{"formula": "a-InGaZnO₄ obtained at a quenching rate of 270 K ps⁻¹", "case": "Ga atom (bonded to 4 O; 3.45 Å from the defect) at an O vacancy holding two H (charge +2; as one H on metal and a hydroxyl; the missing O was bonded to 2 Ga and 1 Zn; nearest metals Ga at 1.8 Å, Zn at 1.9 Å, Ga at 2.4 Å, In at 2.8 Å and Zn at 3.6 Å)", "xc": "LAK on r2SCAN geometries", "remark": "such values missed their lab check; a learned potential made the glass; includes a lasting rearrangement of the glass", "quadrupole coupling C_Q of ⁷¹Ga [MHz]": -23.1}